When an isolated pair of neutral H and Cs atoms (lowest electronic state found, head-on collision, by centre-of-mass energy) is calculated with scalar-relativistic r²SCAN (remark: not checked against measurements), the distance of closest approach (at 1 eV) is 1.577 Å, the distance of closest approach (at 3 eV) is 1.414 Å, the distance of closest approach (at 10 eV) is 1.135 Å, the distance of closest approach (at 30 eV) is 0.855 Å, the distance of closest approach (at 100 eV) is 0.580 Å and the distance of closest approach (at 300 eV) is 0.3728 Å. We ran scalar-relativistic MP2 on a pair of neutral F and Cr atoms in vacuum (lowest electronic state found, head-on collision, by centre-of-mass energy) (remark: not checked against measurements) and found that its distance of closest approach (at 1000 eV) is 0.3867 Å. We ran scalar-relativistic LDA on a pair of neutral Ne and Ni atoms in vacuum (lowest electronic state found, head-on collision, by centre-of-mass energy) (remark: not checked against measurements) and found that its distance of closest approach (at 1000 eV) is 0.4077 Å and its distance of closest approach (at 3000 eV) is 0.2652 Å. We ran scalar-relativistic PBE0 on a pair of neutral Br and Te atoms in vacuum (lowest electronic state found, head-on collision, by centre-of-mass energy) (remark: not checked against measurements) and found that its distance of closest approach (at 1000 eV) is 0.681 Å and its distance of closest approach (at 3000 eV) is 0.4784 Å. When an isolated pair of neutral Os and Au atoms (lowest electronic state found, head-on collision, by centre-of-mass energy) is calculated with scalar-relativistic CCSD(T) (remark: not checked against measurements), the distance of closest approach (at 300 eV) is 1.018 Å. We ran scalar-relativistic PBE0 on an isolated pair of neutral Mg and P atoms (lowest electronic state found, head-on collision, by centre-of-mass energy) (remark: not checked against measurements) and found that its distance of closest approach (at 1 eV) is 1.884 Å, its distance of closest approach (at 3 eV) is 1.727 Å, its distance of closest approach (at 10 eV) is 1.464 Å, its distance of closest approach (at 30 eV) is 1.134 Å, its distance of closest approach (at 100 eV) is 0.816 Å and its distance of closest approach (at 300 eV) is 0.597 Å. When a pair of neutral Ir and Tl atoms in vacuum (lowest electronic state found, head-on collision, by centre-of-mass energy) is calculated with scalar-relativistic CCSD(T) (remark: not checked against measurements; lacks spin-orbit coupling, which matters here; less sure, as one determinant describes the pair poorly), the distance of closest approach (at 1 eV) is 2.055 Å, the distance of closest approach (at 3 eV) is 1.958 Å and the distance of closest approach (at 10 eV) is 1.790 Å. We ran scalar-relativistic Hartree-Fock on a pair of neutral C and Tc atoms in vacuum (lowest electronic state found, head-on collision, by centre-of-mass energy) (remark: not checked against measurements) and found that its distance of closest approach (at 1 eV) is 1.374 Å, its distance of closest approach (at 3 eV) is 1.305 Å, its distance of closest approach (at 10 eV) is 1.173 Å, its distance of closest approach (at 30 eV) is 1.011 Å, its distance of closest approach (at 100 eV) is 0.808 Å and its distance of closest approach (at 300 eV) is 0.608 Å. We ran scalar-relativistic PBE0 on a pair of neutral Sn and Ir atoms in vacuum (lowest electronic state found, head-on collision, by centre-of-mass energy) (remark: not checked against measurements; lacks spin-orbit coupling, which matters here) and found that its distance of closest approach (at 1 eV) is 1.909 Å, its distance of closest approach (at 3 eV) is 1.850 Å, its distance of closest approach (at 10 eV) is 1.710 Å, its distance of closest approach (at 30 eV) is 1.511 Å, its distance of closest approach (at 100 eV) is 1.251 Å and its distance of closest approach (at 300 eV) is 1.001 Å. We ran scalar-relativistic PBE0 on a pair of neutral Tc and Ir atoms in vacuum (lowest electronic state found, head-on collision, by centre-of-mass energy) (remark: not checked against measurements; lacks spin-orbit coupling, which matters here) and found that its distance of closest approach (at 1 eV) is 1.726 Å, its distance of closest approach (at 3 eV) is 1.669 Å, its distance of closest approach (at 10 eV) is 1.547 Å, its distance of closest approach (at 30 eV) is 1.385 Å and its distance of closest approach (at 100 eV) is 1.167 Å. When an isolated pair of neutral N and Ne atoms (lowest electronic state found, head-on collision, by centre-of-mass energy) is calculated with scalar-relativistic LDA (remark: not checked against measurements), the distance of closest approach (at 1 eV) is 1.783 Å, the distance of closest approach (at 3 eV) is 1.536 Å, the distance of closest approach (at 10 eV) is 1.072 Å, the distance of closest approach (at 30 eV) is 0.826 Å, the distance of closest approach (at 100 eV) is 0.609 Å and the distance of closest approach (at 300 eV) is 0.4347 Å. When a pair of neutral Zn and La atoms in vacuum (lowest electronic state found, head-on collision, by centre-of-mass energy) is calculated with scalar-relativistic PBE0 (remark: not checked against measurements), the distance of closest approach (at 1000 eV) is 0.650 Å and the distance of closest approach (at 3000 eV) is 0.463 Å. When a pair of neutral Na and As atoms in vacuum (lowest electronic state found, head-on collision, by centre-of-mass energy) is calculated with scalar-relativistic LDA (remark: not checked against measurements), the distance of closest approach (at 1000 eV) is 0.4474 Å and the distance of closest approach (at 3000 eV) is 0.2953 Å. We ran scalar-relativistic CCSD(T) on a pair of neutral He and Xe atoms in vacuum (lowest electronic state found, head-on collision, by centre-of-mass energy) (remark: the same calculation in r2SCAN missed its lab check on noble gases' repulsion below 80 eV) and found that its distance of closest approach (at 1 eV) is 2.147 Å, its distance of closest approach (at 3 eV) is 1.808 Å, its distance of closest approach (at 10 eV) is 1.405 Å, its distance of closest approach (at 30 eV) is 1.030 Å, its distance of closest approach (at 100 eV) is 0.718 Å and its distance of closest approach (at 300 eV) is 0.4856 Å. When a pair of neutral Ca and Xe atoms in vacuum (lowest electronic state found, head-on collision, by centre-of-mass energy) is calculated with scalar-relativistic PBE0 (remark: not checked against measurements), the distance of closest approach (at 1000 eV) is 0.610 Å and the distance of closest approach (at 3000 eV) is 0.4189 Å. When a pair of neutral K and Hg atoms in vacuum (lowest electronic state found, head-on collision, by centre-of-mass energy) is calculated with scalar-relativistic r²SCAN (remark: not checked against measurements), the distance of closest approach (at 1000 eV) is 0.632 Å and the distance of closest approach (at 3000 eV) is 0.4443 Å. When a pair of neutral O and Sb atoms in vacuum (lowest electronic state found, head-on collision, by centre-of-mass energy) is calculated with scalar-relativistic r²SCAN (remark: not checked against measurements), the distance of closest approach (at 1000 eV) is 0.4702 Å and the distance of closest approach (at 3000 eV) is 0.3034 Å. When a pair of neutral Cu and Ta atoms in vacuum (lowest electronic state found, head-on collision, by centre-of-mass energy) is calculated with scalar-relativistic LDA (remark: not checked against measurements), the distance of closest approach (at 300 eV) is 0.855 Å, the distance of closest approach (at 1000 eV) is 0.647 Å and the distance of closest approach (at 3000 eV) is 0.4732 Å. We ran scalar-relativistic LDA on a pair of neutral Mn and Co atoms in vacuum (lowest electronic state found, head-on collision, by centre-of-mass energy) (remark: not checked against measurements) and found that its distance of closest approach (at 1000 eV) is 0.514 Å and its distance of closest approach (at 3000 eV) is 0.3592 Å. When a pair of neutral P and Ca atoms in vacuum (lowest electronic state found, head-on collision, by centre-of-mass energy) is calculated with scalar-relativistic MP2 (remark: not checked against measurements), the distance of closest approach (at 1 eV) is 1.996 Å, the distance of closest approach (at 3 eV) is 1.806 Å, the distance of closest approach (at 10 eV) is 1.520 Å, the distance of closest approach (at 30 eV) is 1.230 Å, the distance of closest approach (at 100 eV) is 0.954 Å and the distance of closest approach (at 300 eV) is 0.686 Å. When a pair of neutral N and Cr atoms in vacuum (lowest electronic state found, head-on collision, by centre-of-mass energy) is calculated with scalar-relativistic MP2 (remark: not checked against measurements), the distance of closest approach (at 1000 eV) is 0.3499 Å and the distance of closest approach (at 3000 eV) is 0.2165 Å. When a pair of neutral F and Si atoms in vacuum (lowest electronic state found, head-on collision, by centre-of-mass energy) is calculated with scalar-relativistic ωB97M-V (remark: not checked against measurements), the distance of closest approach (at 1000 eV) is 0.3296 Å and the distance of closest approach (at 3000 eV) is 0.1987 Å. We ran scalar-relativistic Hartree-Fock on an isolated pair of neutral C and Y atoms (lowest electronic state found, head-on collision, by centre-of-mass energy) (remark: not checked against measurements) and found that its distance of closest approach (at 3 eV) is 1.480 Å, its distance of closest approach (at 10 eV) is 1.271 Å, its distance of closest approach (at 30 eV) is 1.058 Å, its distance of closest approach (at 100 eV) is 0.823 Å, its distance of closest approach (at 300 eV) is 0.605 Å and its distance of closest approach (at 1000 eV) is 0.396 Å. We ran scalar-relativistic PBE0 on a pair of neutral Cl and Kr atoms in vacuum (lowest electronic state found, head-on collision, by centre-of-mass energy) (remark: not checked against measurements) and found that its distance of closest approach (at 1000 eV) is 0.530 Å and its distance of closest approach (at 3000 eV) is 0.3544 Å.